Computed values

Crystal & Case & Method & Remark & ¹⁷O C_Q [MHz] \\
\hline
In-Ga-Zn oxide (amorphous, 2:1:3 metal atomic ratio) & O atom (bonded to 1 In and 3 Zn at 1.93 to 2.17 Å), undefected host, quenched structure no. 4 & r2SCAN with semicore states & such values missed their lab check; a learned potential made the glass & -1.24 \\